Calculated properties

At the transition-state theory on optB88-vdW//r²SCAN+rVV10 (no better than guessing on published processes) level, the initial uptake of Hf(NO3)4 after the inhibitor (dimethylamino)trimethylsilane (100 Pa; a layer with a one-molecule gap in each cell wherever it stays) on bare Cu(111) surface relative to amorphous SiO2 with 4.1 OH nm⁻² (precursor pressure of 10 Pa) (remark: r2SCAN+rVV10 missed its lab check on sticking probabilities; first steps on ideal surfaces, not a film's selectivity; one patch of a glass that a learned potential made; the slab has a lower form; this approach missed its lab check on selectivity; uptake on Cu(111) may be too high; uptake on SiO2 may be too high) shows a log10[uptake rate on Cu(111) / uptake rate on SiO2] at 150 °C of 1.2 and a log10[uptake rate on Cu(111) / uptake rate on SiO2] at 250 °C of 1.3.